Computed values

Q: What does r²SCAN give for RbTa3O6(TeO3)2 (space group Pbcm)?
A: The Rb 4p electron count per atom (filled states) is 6.0, the normalized first moment of the occupied Rb 4p projected density of states about the VBM is -8.61 eV, the Ta 5d electron count per atom (filled states) is 2.3, the normalized first moment of the occupied Ta 5d projected density of states about the VBM is -3.72 eV, the Te 5s electron count per atom (filled states) is 1.4 and the normalized first moment of the occupied Te 5s projected density of states about the VBM is -7.81 eV.

Q: What does r²SCAN give for PdAg3Zn4 (space group Pmna)?
A: The calculated electronic band gap is 0.00 eV.